When the (110) surface of Pd3Te (I-4) (14.4 Å film) is calculated with r2SCAN-L (remark: doubtful: it includes the strain energy of another functional's geometry), the specific surface energy is 0.54 J/m^2.
We ran r2SCAN meta-GGA on the ordered Zr0.5Ti0.5N(0 1 0) surface (C2/m) (t_film = 7.8 Å) and found that its specific surface energy is 2.79 J/m^2.
We ran r2SCAN meta-GGA on the Cs2MnCl6(1 1 0) surface (Fm-3m) (t_film = 3.6 Å) and found that its specific surface energy is 0.15 J/m^2.
When the Ni3Si4(0 1 0) surface (C2/m) (t_film = 7.2 Å) is calculated with r2SCAN meta-GGA, the specific surface energy is 1.82 J/m^2.
We ran HSE06 hybrid DFT on the Au4Ag3Sn2(1 0 0) surface (C2/m) (t_film = 4.4 Å) (remark: doubtful: it includes the strain energy of another functional's geometry) and found that its specific surface energy is 0.72 J/m^2.
We ran r2SCAN meta-GGA on the PdIn2(0 1 0) surface (Fddd) (t_film = 4.9 Å) and found that its specific surface energy is 0.84 J/m^2.
We ran HSE06 hybrid DFT on the Ti2GaC(11-20) surface (R3m) (t_film = 9.1 Å) (remark: doubtful: it includes the strain energy of another functional's geometry) and found that its specific surface energy is 2.55 J/m^2.
When the MgMnRhPt(1 1 0) surface (F-43m) (t_film = 6.5 Å) is calculated with DFT (PBEsol), the specific surface energy is 1.83 J/m^2.
We ran DFT (PBEsol) on the (110) surface of TaIr (P4/mmm) (10.1 Å film) and found that its specific surface energy is 3.29 J/m^2.
When the (010) surface of Rb2PdPtO4 (Amm2) (12.1 Å film) is calculated with HSE06 hybrid DFT (remark: doubtful: it includes the strain energy of another functional's geometry), the specific surface energy is 0.17 J/m^2.
We ran DFT (PBEsol) on the Nb2RhAl3(10-10) surface (P6_3/mmc) (t_film = 9.0 Å) and found that its specific surface energy is 2.06 J/m^2.
When the CaIrO3(0001) surface (R-3) (t_film = 19.4 Å) is calculated with optB88-vdW (remark: doubtful: it includes the strain energy of another functional's geometry), the specific surface energy is 0.92 J/m^2.